Simulation summary

Pnma SrSnO₃ (001)/P4₂/mnm SnO₂ (100) junction / r2SCAN+rVV10 / ideal work of separation 2.32 J m-2 / d_min (film–substrate) 2.00 angstrom / interfacial dipole -1.69 eV
Pm-3m ErMg(100) on Pm-3m LaCd(100), fit 2 / r2SCAN+rVV10 / ideal work of separation 2.21 J m-2 / d_min (film–substrate) 2.88 angstrom / work function difference (ErMg minus LaCd) -0.839 eV
V (100)/monolayer WSi₂N₄ contact / r2SCAN+rVV10 with HSE06 band edges (remark: this method failed a lab check: a barrier's change between two contacts, against spectra) / electron injection barrier 0.225 eV / hole injection barrier 2.47 eV
P-3m1 Ge₂Sb₂Te₅ (0001)/P-3m1 CaZn₂As₂ (0001) junction / r2SCAN+rVV10 / ideal work of separation 0.476 J m-2 / d_min (film–substrate) 2.86 angstrom / interfacial dipole -0.539 eV
2D heterostructure ZrSeS/PtSe₂ / HSE06 with r2SCAN's spin-orbit shift / calculated Eg(PtSe₂) 1.74 eV / calculated Eg(ZrSeS) 1.38 eV
P6₃/mmc Mg (0001)/I-4 Ni₃P (110) junction / r2SCAN+rVV10 / ideal work of separation 2.24 J m-2 / d_min (film–substrate) 2.42 angstrom / work function difference (Mg minus Ni₃P) -1.01 eV
W (111)/monolayer α-In₂Se₃ (octahedral In down) contact / r2SCAN+rVV10 (remark: the sheet didn't stay whole) / work of adhesion W_adh for rigid separation 4.14 J m-2 / equilibrium interlayer distance deq 1.68 angstrom / contact work function 4.26 eV / vacuum level with the sheet relative to that without it -0.172 eV
I4/mmm WSi₂ (001)/I4₁/amd YSi₂ (001) junction / r2SCAN+rVV10 / ideal work of separation 2.58 J m-2 / d_min (film–substrate) 2.28 angstrom / work function difference (WSi₂ minus YSi₂) 0.118 eV
R-3 ZnSnF₆ (01-12)/Pca2₁ ZrO₂ (210) heterointerface / r2SCAN+rVV10 with HSE06 band edges / ΔEv (ZnSnF₆ relative to ZrO₂) -2.56 eV / ΔEc (ZnSnF₆ relative to ZrO₂) -1.73 eV
Pnma SrRuO₃ (010)/Ibam SiS₂ (110), lattice match 3 / r2SCAN+rVV10 with HSE06 band edges (remark: this method failed a lab check: a barrier's change between two metals on one substrate) / electron injection barrier 0.524 eV / hole injection barrier 3.35 eV
P6₃/mmc TaS₂ (0001)/I4₁/amd HfSiO₄ (100) / r2SCAN+rVV10 with HSE06 band edges (remark: this method failed a lab check: a barrier's change between two metals on one substrate) / electron injection barrier 4.45 eV / hole injection barrier 2.84 eV
I4₁/a SrMoO₄ (112)/P2₁/c La₂SiO₅ (100) junction / r2SCAN+rVV10 / ideal work of separation 1.26 J m-2 / d_min (film–substrate) 2.48 angstrom / interfacial dipole 1.77 eV